aluminum nitride (AlN), Sc substituting for Al neighboring a N interstitial, charge 0, spin 1/2, about Cs symmetry, nucleus: Al with 4 N at 1.81 to 1.87 Å, 1.81 Å from the atom with the most spin, mean of 2 alike | PBEsol on HSE06 geometries (remark: the isotropic part lacks core polarization) | a_iso(²⁷Al) 46.7 MHz | ²⁷Al anisotropic hyperfine constant b (A∥ = a + 2b) 6.27 MHz
gallium(III) arsenide (GaAs), Mn substituting for Ga, charge 0, spin 2, about C3v symmetry, nucleus: As with 4 Ga at 2.45 to 2.46 Å, 6.2 Å from the atom with the most spin, mean of 3 alike | PBEsol on HSE06 geometries (remark: the isotropic part lacks core polarization; in a test radical the isotropic part was over 25% off the all-electron value) | Fermi contact hyperfine constant of ⁷⁵As 4.54 MHz | ⁷⁵As anisotropic HFCC (A∥ − A_iso)/2 -1.54 MHz
CHCCH* → CHC* + CH* on the (111) face of NiSi, Ni/Si-terminated, with 13.0 O nm⁻² preadsorbed, 1.16 nm² cell | harmonic transition-state theory on optB88-vdW//rev-vdW-DF2 (remark: the same calculation in rev-vdW-DF2 missed its lab check on clean surfaces' barriers; the surface itself rearranges; the layer rearranges into a lower form than its reference; the layer has a lower arrangement that the search missed; the barrier may be too high, as the path starts above the reactants' lowest state; counts from the reactant's rearranged layer; the top may be too high, as its layer is in a higher form than the reactant's; may include a further rebuilding of the surface) | log10(kf/s⁻¹) at 200 °C -12.1 | log10(kf/s⁻¹) at 300 °C -7.7 | log10(kf/s⁻¹) at 400 °C -4.5
W on Te's site in free-standing monolayer 2H-MoTe2 | dielectric-dependent range-separated hybrid r²SCAN (remark: the defect holds the carrier little better than the perfect sheet does; such values missed their lab check) | transition level ε(2-/1-) measured from the VBM 2.05 eV | transition level ε(2-/1-) measured down from the CBM -0.14 eV | vacuum-referenced (-1/-2) charge transition level -3.35 eV
amorphous phase of In-Ga-Zn-O with 3:1:1 cation stoichiometry, O atom (bonded to 4 In at 2.15 to 2.34 Å), defect-free, quenched sample 6 | LAK on r²SCAN geometries (remark: such values missed their lab check; a learned potential made the glass) | nuclear quadrupole coupling constant C_Q of ¹⁷O 3.43 MHz
a single V adatom on bare GaN(10-10) | r²SCAN+rVV10 (remark: a lower site may have been missed; functionals disagree on its spin) | shortest distance to an N atom at the transition state of the lowest-barrier hop 1.96 angstrom | height h at the TS of the most favorable hop, above the top atom of the clean surface 1.60 angstrom | Bader charge at the transition state for the most favourable hop 0.87 e | abs(μ_spin) on the adatom (Hirshfeld, easiest-hop saddle) 2.99 μ_B
amorphous Ga-Zn oxide (Ga:Zn = 1:1), O atom (bonded to 2 Ga and 1 Zn; 3.21 Å from the defect) at an O vacancy with one H 2.5 Å away (charge -1; as H on metal; the missing O was bonded to 1 Ga and 2 Zn; the metals nearest to the vacant site are Ga at 1.6 Å, Zn at 1.7 Å, Zn at 2.2 Å, Ga at 2.9 Å and Ga at 3.3 Å) | DFT (r2SCAN) (remark: not checked against measurements; a learned potential made the glass; metals trap two of the electrons; without the cell's charged background, about 0.2 eV higher per unit of positive charge; with the core hole its sign may differ) | initial-state O 1s core-level binding energy shift relative to the O average in the defect-free film 0.12 eV | defect-induced initial-state shift in the O 1s binding energy of the same atom -0.02 eV
[In(C₃H₂O₄)₃]³⁻ in aqueous solution, octahedral, singlet, ligand bound by 6 carboxyl O; ligand, in any protonation state: malonate | ωB97M-V/SMD//B3LYP-D4 with no outer waters | intrinsic atomic orbital (IAO) charge of the In atom 1.49 e | mean intrinsic atomic orbital charge per malonate ligand -1.50 e
gaseous NbO(NH2)2, name: diamidooxoniobium | G0W0@ωB97X-D3(BJ)//ωB97X-D3(BJ) (remark: not checked against measurements) | BE of occupied level 7 (levels counted from the highest, degeneracies grouped) 13.6 eV | BE of occupied level 8 (levels counted from the highest, degeneracies grouped) 14.0 eV | BE of occupied level 9 (levels counted from the highest, degeneracies grouped) 16.6 eV | BE of occupied level 10 (levels counted from the highest, degeneracies grouped) 26.1 eV | BE of occupied level 11 (levels counted from the highest, degeneracies grouped) 26.5 eV
MgZnO2 (Pmc21) with Sn on 12.5% of the Mg sites (2.6×10²¹ cm⁻³), ordered alloy, periodic array of neutral dopants, at the undoped r2SCAN lattice, no spin-orbit coupling | DFT (r2SCAN) (remark: not checked against measurements; the host is distorted throughout the cell) | calculated second-lowest gap impurity band, mean position relative to the valence band maximum 1.45 eV | calculated lowest energy of the second-lowest impurity band in the forbidden gap, measured from the valence-band maximum 0.97 eV | calculated upper edge of the second-lowest dopant-induced band in the band gap above the valence-band maximum 1.61 eV | filling of the second-lowest impurity band in the gap 100 % | Sn projection of the second impurity band up from the bottom of the gap 30 % | Sn-neighbor share of the second-lowest in-gap impurity band 52 %
amorphous phase of MgSiO₃, reaction Mg-O + H2 → Mg-H + H-O of one molecule with one Mg-O bond, at one 2.02 Å bond picked for a low product, with the attacked Mg bonded to 5 O, and the leaving O to 1 Si and 2 Mg at angles of 91° and 137° to the bond | r²SCAN+rVV10 (remark: this method missed its lab check on reaction energies; a learned potential made the glass; other bonds change too; the search is unsure in glasses with a metal; counted from a lower form of the glass) | ΔG_rxn (25 °C, each gas at 1 bar) 1.15 eV | ΔG_rxn (400 °C, each gas at 1 bar) 1.66 eV | ΔG_rxn (900 °C, each gas at 1 bar) 2.34 eV
fluorinated rutile SnO₂(110) surface with F coverage of 9.3 nm⁻², reaction Sn(NH2)2* + 2 F* → Sn vacancy + SnF2(NH2)2(g) at a top Sn atom (originally bonded to 5 O and 1 F), 1.29 nm² cell | HSE06-D3(BJ)//r²SCAN+rVV10 (remark: not checked against measurements; a state may be metastable; sensitive to the slab's thickness) | etch product desorption energy 4.22 eV
hydroxyl-covered monoclinic ZrO₂(1̄11) with a bridging OH density of 4.5 × 10¹⁴ cm⁻², C atom (bonded to 2 H, C and Ga; C-C 1.53 Å, C-Ga 1.98 Å; one of 2 alike) of intact adsorbed GaEt3, coverage 0.75 per nm² | r²SCAN+rVV10 (remark: a bond of the surface opens) | min. C-H bond distance 1.09 angstrom | C-H bond length (max) 1.10 angstrom | height z (z = 0 at the top heavy atom of the adsorbate-free surface) 3.8 angstrom
niobium trialuminide (NbAl₃) (I4/mmm), Bᵢ diffusion, at the highest saddle for diffusion in three dimensions, B next to 3 Al and 1 Nb | DFT (r2SCAN) (remark: rough, from a coarse k-mesh) | Ω_rel 13.6 Å3
RuAl (Pm-3m), Cd migration by the vacancy mechanism, on Al's site, paired with a vacancy of Al | DFT (r2SCAN) (remark: a structure wasn't relaxed in its final electronic state) | QB(Cd, TS) from Bader charge analysis 0.18 e | transition-state cadmium magnetic moment 0.01 μ_B | relaxation volume at the saddle point 7.8 Å3 | shortest Cd–Ru separation in the transition-state geometry 2.63 angstrom | shortest Cd–Al separation in the transition-state geometry 2.95 angstrom
osmium monosilicide (OsSi) (Pm3̄m), suspended (100)-oriented film, 0.44 nm in thickness,, 3 atomic layers, both faces Si-terminated, 300 K, current along [011] | DFT (r2SCAN) (remark: not checked against measurements) | G_ball/W 4.64 G₀/nm | Sharvin conductance per unit area 0.815 ×10¹⁵ S/m² | ballistic conductance per unit area relative to bulk 1.78 | σ/σ_bulk in the constant relaxation time approximation with τ = τ_bulk 0.994
Si(100)-(2×1), with one H on each dimer atom, etch step (*Si)2(*SiH)SiH + OH(g) → (*Si)2(*SiH)Si• + H2O(g) (OH• taking H), 1.18 nm² cell | rev-vdW-DF2//r²SCAN+rVV10 (remark: r2SCAN+rVV10 missed its lab check on barriers; no saddle was found; semilocal DFT tends to lower or remove radicals' barriers) | ΔE_overall (maximum of later-state minus earlier-state energy, incl. desorption) 0.24 eV
SiH₃SiHSiH₃/Mo₃Si(110) (Si termination, PF₃ precoverage 3.7 nm⁻²), 1.35 nm² cell | optB88-vdW//rev-vdW-DF2 (remark: the same calculation in rev-vdW-DF2 missed its lab check on clean surfaces; the layer rearranges into a higher form than its reference, and a lower one may exist) | formation energy relative to SiH₄(g) and H₂(g) -1.14 eV
cubic boron nitride, vanadium substituting for B, charge +1, spin 1/2, about D2d symmetry, nucleus: B with 4 N at 1.55 to 1.57 Å, 4.44 Å from the atom with the most spin, mean of 8 alike | r²SCAN on HSE06 geometries (remark: in a test radical the isotropic part was over 25% off the all-electron value) | ¹¹B isotropic HFCC 0.34 MHz | ¹¹B anisotropic hyperfine constant b (A∥ = a + 2b) 0.28 MHz
a 5-layer stack of MoSe2 in AbA CaC AbA BcB CaC stacking, sites lettered from the bottom, anions in capitals | DFT (LDA) (remark: not checked against measurements) | E_VBM − E_vac (top side) -5.273 eV | CBM energy referenced to the top-surface vacuum level -4.496 eV
Mg_Ga with added H near the a-HfO₂/a-InGaZnO₄ interface, 3.1 Å into the amorphous InGaZnO4 from interface 1 | HISS (remark: one site in one model; includes a wider rearrangement of the stack; not checked against measurements) | dissociation energy for release of a free H atom, EF = E_CBM of a-InGaZnO₄ 3.11 eV
zinc(II) oxide (ZnO), F substituting for O neighboring a Zn monovacancy, net spin 2 μB at charge +1 and 1 μB at charge 0 | HISS + one-dimensional multiphonon theory with HSE06 coupling (remark: such values missed their lab check badly, and real capture can be far faster) | hole trapping cross-section at 300 K, direct multiphonon mechanism, trap charge 0 before capture 1.2e-14 cm²
interstitial nitrogen just below the silicon-terminated (101̄2) surface of NbSi₂, the most weakly bound atom of an adsorbed layer of 9.8 N atoms/nm² (10 per cell), with the others left on the surface, most stable site 2.15 to 4.3 Å deep | rev-vdW-DF2 (remark: the layer reconstructs the surface, and other reconstructions may be lower) | frozen-host frequency of the lowest-lying of the three vibrational modes of the nitrogen atom 416 cm^-1 | intermediate frequency among the three frozen-host vibrational modes of the nitrogen atom 501 cm^-1 | highest of three vibrational eigenfrequencies with only the N atom free to move 841 cm^-1
zero-bias MIM junction of FE Hf₀.₅Zr₀.₅O₂(111) (Pca2_1) with Ru(0001) on both sides, 6 cation planes thick, ordered alloy, hcp Ru strained to fit the film, abrupt single-domain model, polarization counted from cubic fluorite, polarized from bottom to top, with one added O atom just under cation plane 3 from the bottom (by its place in the cubic fluorite), one per 45 Å², neutral cell | r²SCAN+rVV10 (remark: not checked against measurements; the defect may be spread over several sites) | post-relaxation distance from the extra O to its nearest Zr 2.25 angstrom | distance from the added O to the nearest O (after relaxation) 2.50 Å | post-relaxation distance from the extra O to its nearest Hf 2.02 angstrom